Computed values

1. monoclinic zirconia (P2_1/c), Ti_Zr-N_O complex, charge +2, at a 3-fold site of O, C1 symmetry: RPBE at r2SCAN's lattice bond length N-O (at the defect) 1.375 Å